LDA predicts that Nb3TaAs2P2 (space group Cm) (+1.5% (010) biaxial strain) has a calculated E_g of 0.00 eV.